First-principles data

Formula, System, Theory, Quadrupole coupling eQVzz/h of ²⁷Al [MHz], Net spin on the atom (in its Voronoi cell) [electrons]
AlN (aluminium nitride), "Mo dopant on an Al site, charge +1, spin 1, about C3v symmetry, nucleus: Al with 4 N at 1.86 to 1.92 Å, 3.0 Å from the atom with the most spin, mean of 3 alike", DD-PBE0 on HSE06 geometries, 5.97, 0.010